| formula | space group | case | measured | functional | result |
|---|---|---|---|---|---|
| Zn₃AuMn₄ | P4/mmm | under uniaxial strain of -1% in the [100] direction | - | DFT-PBE | net moment 1.74 μB per atom |
| CoAuB2 | Amm2 | - | - | MACE-MPA-0 (machine-learned potential) | lowest optical phonon at the zone centre (negative if imaginary) -32.92 cm⁻¹ |
| open-framework elemental silicon (Si24) | - | at p = 8 GPa | Si (Fd-3m) at ambient pressure: hole mass 0.49 m_e (300 K) | GLLB-SC | hole mass (harmonic mean over directions) 0.315 m_e |
| beta-tin(IV) nitride | - | -2% (0001) biaxial strain | - | PET-OMAD-S+D3(BJ) (machine-learned potential) | volume 15.9 Å³ per atom |